DFT results

Crystal	Space group	Theory	Remark	Harmonic mean of the directional hole effective masses [mₑ]
Zn4HfSn3O12	P-1	r2SCAN	doubtful	2.762